At the r2SCAN level, Hf₂CuBeAl₂ (space group C2/m) shows a density ρ of 8.67 g/cm^3, a decomposition energy (negative if stable) of 56 meV per atom, a cohesive energy of the solid of 4.97 eV atom⁻¹ and a total DOS at the Fermi energy of 0.57 per eV per atom.
According to HSEsol, AgAu₂Sc₂InO₆ (space group C2/m) has a calculated VBM–CBM gap of 2.5 eV.
At the r2SCAN level, Hf₃₅TlSn₃GeC₂₈Sb₁₀ (space group R3) shows an atomic volume of 18 A^3/atom.
At the r²SCAN+rVV10 level, Ca₃Cd₂As₄ (space group C2/m) shows a bulk modulus K of 53 GPa.
According to r2SCAN, CrRhTe₂ (space group P3̄m1) has a density ρ of 7.93 g/cm^3, a decomposition energy (negative if stable) of 96 meV per atom, a cohesive energy of the solid of 3.68 eV atom⁻¹ and a total DOS at the Fermi energy of 0.62 per eV per atom.
According to r²SCAN+U, Ba₂NdFeO₆ (210) (space group Fm3̄m) (remark: may be polar) has a surface energy of 1.0 J m-2.
According to r²SCAN, against HSE06's band edges, interstitial F in coesite (SiO2) (space group C2/c) has a donor depth below Ec of 7.04 eV, an acceptor level above the VBM of 1.76 eV and a depth ΔE of the deepest defect level from the closer of Ec and Ev of 1.76 eV.
At the r2SCAN level, Mn3Bi2S2 (space group I213) shows a bulk modulus K of 41 GPa.
At the HSE06 level, Zr₃Cu₄Sn₄ (space group I4̄2m) shows a calculated VBM–CBM gap of 0.0 eV.
According to r²SCAN+rVV10, PtAg₂ (space group Cmcm) has a shear modulus of elasticity of 45 GPa and a tensile modulus of 123 GPa.
At the r2SCAN level, Ta₃Au₄ (space group I4/mmm) shows a formation energy of -0.1 eV atom⁻¹.
According to r2SCAN, SrCaCu4 (space group Immm) has a formation energy of 0.0 eV atom⁻¹.
At the r²SCAN+rVV10 level, K₈H₂(OH) (space group P4/nmm) shows a net magnetization of 0.0 μB/atom.
According to r2SCAN, FeCo₂Zn (space group Fm3̄m) has a shear modulus of elasticity of 70 GPa and a tensile modulus of 185 GPa.
At the r2SCAN level, Tl₂Mg₁₂Cd₄InAlSe₁₈ (space group Pm) shows an atomic volume of 27 A^3/atom.
At the r2SCAN level, Pt3Au (space group P-3m1) (remark: the magnetic order is undecided) shows a highest magnetic moment on any atom of 0.35 μB, a μ0M of 0.16 T, a magnitude of the spin polarisation of the Fermi-level density of states of 17 % and a ferromagnetic stabilization energy relative to the lowest competing magnetic order of 0.0 meV per magnetic atom.
According to r2SCAN, MgScHf₃TiTa₂N₁₀ (space group Cm) has a formation energy of -1.7 eV atom⁻¹.
At the r2SCAN level, RuSeS (110) (space group Pmn2₁) shows a surface energy of 0.9 J m-2.
At the r2SCAN level, CaCdFeAlO₅ (space group P2₁2₁2₁) shows a net magnetization of 0.0 μB/atom.
According to HSE06 with spin-orbit coupling where it matters, averaged at 300 K, over all directions, Mg₆SbAsN₂ (space group P4/mmm) has a ⟨mh*⟩ (HSE06) of 0.40 m₀.
According to derived from HSE06, and from the study of a defect (r²SCAN, against HSE06's band edges), a boron-on-silicon substitution in RaGeSi₅N₈ (space group Cm) has a ΔE between dopant acceptor level EA and nearest band edge of 1.68 eV.
According to r²SCAN+rVV10, sodium ozonide (space group Pcca) has a shear modulus of elasticity of 11 GPa and a tensile modulus of 29 GPa.
According to r2SCAN, CuZnTi4N3 (space group P3m1) has a density ρ of 5.89 g/cm^3, a cohesive energy of the solid of 5.61 eV atom⁻¹ and a total DOS at the Fermi energy of 0.296 per eV per atom.
According to r2SCAN, HfNbO₄ (space group C2/c) has a highest magnetic moment on any atom of 0.44 μB, a μ0M of 0.00 T and a ferromagnetic stabilization energy relative to the lowest competing magnetic order of -5 meV per magnetic atom.
According to r²SCAN+D4, AlGeTe (space group R-3m) has a bulk modulus K of 29 GPa.
According to derived from a search for surface states (r²SCAN), beryllium silicon nitride (space group P4̄m2) (remark: may differ on a face or cut of like energy) has a surface band gap as a percentage of the bulk gap at the semi-local level of 80 %.
According to r²SCAN+rVV10, interstitial H in BeAl2SnAs4 (space group I-4) (remark: may include the filling of a band) has an Eb of one added H atom of -1.81 eV.
According to TASK, Zn₂BPN₄ (space group I4̄) has a calculated difference between the minimum direct gap and the fundamental gap with the TASK functional of 0.33 eV.
At the r2SCAN level, the (211) surface of Ba3GaO (space group Pm-3m) shows a vacuum work function of 2.2 eV.
According to r2SCAN, Hf₂V₂O₉ (space group Cmce) has an atomic volume of 14 A^3/atom.
According to r2SCAN, Li₅Au₆Al (121) (space group P2/m) has a surface energy of 0.8 J m-2.
At the r2SCAN level, HfTaN₂ (space group Pbcm) shows a net magnetization of 0.0 μB/atom.